Formula	Space group	Case	Theory	Remark	Conduction-band effective mass [m_e]
Pb4SSeTe2	Pmm2	-	r²SCAN	doubtful: the result may have an error that comes from the set-up or the analysis	0.18
HfZrSi<sub>2</sub>O<sub>8</sub>	Amm2	-	rev-vdW-DF2	-	0.39
anti-Ruddlesden–Popper Ca<sub>4</sub>As<sub>2</sub>O	I4/mmm	-1% [001] uniaxial strain	TPSS	-	0.27
HfO2	Pnma	on the lattice of TiO2	GGA-PBEsol	-	0.54